CsRu2P2 (cesium ruthenium phosphide) (I4/mmm, No. 139)
functional: r2SCAN+rVV10
net magnetic moment: 0.00 μB per atom

K2Cr3F9 (Cmmm)
functional: r2SCAN+U
net magnetic moment: 0.79 μB per atom

Rb2FeVO5 (rubidium iron vanadium oxide) (P21, No. 4)
functional: DFT-r2SCAN
net magnetic moment: 0.00 μB per atom

elpasolite Cs2KBiF6
functional: r2SCAN+rVV10
net magnetic moment: 0.00 μB per atom

Fe3Al2Ge3 (iron aluminum germanide) (P-1, No. 2)
functional: DFT-r2SCAN
net magnetic moment: 0.00 μB per atom

Rb2TaSbO6 (Fm-3m, No. 225)
functional: DFT-r2SCAN
net magnetic moment: 0.00 μB per atom

Ag3FeI6 (silver iron iodide) (R-3, No. 148)
functional: r2SCAN+rVV10
net magnetic moment: 0.00 μB per atom

Li2FeCl4 (Imma)
functional: DFT-r2SCAN
net magnetic moment: 0.00 μB per atom

LaPd5As3 (lanthanum palladium arsenide) (Cmcm, No. 63)
functional: DFT-r2SCAN
net magnetic moment: 0.00 μB per atom

NaSrHfNbO6 (F-43m, No. 216)
functional: DFT-r2SCAN
net magnetic moment: 0.00 μB per atom

α-GaPO4
functional: DFT-PBE
net magnetic moment: 0.00 μB per atom

Li2AgCuF6 (lithium silver copper fluoride) (R-3, No. 148)
functional: DFT-r2SCAN
net magnetic moment: 0.00 μB per atom

RbBO2 (R-3c, No. 167)
functional: DFT-r2SCAN
net magnetic moment: 0.00 μB per atom

K2NaLuF6 (potassium sodium lutetium fluoride) (I4/m, No. 87)
functional: DFT-HSE06
net magnetic moment: 0.00 μB per atom

MgCo2AlSe4 (I-4)
functional: DFT-r2SCAN
net magnetic moment: 0.00 μB per atom

U2OsC3 (uranium osmium carbide) (Immm, No. 71)
functional: DFT-r2SCAN
net magnetic moment: 0.00 μB per atom

NH4HCO2 (Pc, No. 7)
functional: r2SCAN+rVV10
net magnetic moment: 0.00 μB per atom

Tl2SeCl4 (P4/mmm, No. 123)
functional: r2SCAN+rVV10
net magnetic moment: 0.00 μB per atom

RbCuCl4 (C2/c)
functional: DFT-r2SCAN
net magnetic moment: 0.00 μB per atom

gamma-CuBr (F-43m)
functional: DFT-r2SCAN
net magnetic moment: 0.00 μB per atom

KAcF4 (potassium actinium fluoride) (I41/amd, No. 141)
functional: DFT-r2SCAN
net magnetic moment: 0.00 μB per atom

Cs2KP7 (cesium potassium phosphide) (P1, No. 1)
functional: DFT-r2SCAN
net magnetic moment: 0.00 μB per atom

NaSrMnRuO6 (P1, No. 1)
functional: r2SCAN+U
net magnetic moment: 0.00 μB per atom

double perovskite La2MgZrO6
functional: DFT-HSE06
net magnetic moment: 0.00 μB per atom

Na2Be(CO3)2 (C2, No. 5)
functional: PBE0
net magnetic moment: 0.00 μB per atom

Ag3AsO4 (P-43n, No. 218)
functional: DFT-r2SCAN
net magnetic moment: 0.00 μB per atom

Zr3MnSb5 (zirconium manganese antimonide) (P63/mcm, No. 193)
functional: DFT-r2SCAN
net magnetic moment: 0.00 μB per atom

Hg2As3Br (C2/c, No. 15)
functional: r2SCAN+D3
net magnetic moment: 0.00 μB per atom

PaSe2Cl (Cmcm)
functional: optB86b-vdW
net magnetic moment: 0.00 μB per atom

2H-WSe2
functional: r2SCAN+rVV10
net magnetic moment: 0.00 μB per atom

BiSeBr (Pnma, No. 62)
functional: vdW-DF3-opt2
net magnetic moment: 0.00 μB per atom

RbLuBr4 (rubidium lutetium bromide) (Cmc21, No. 36)
functional: DFT-PBE
net magnetic moment: 0.00 μB per atom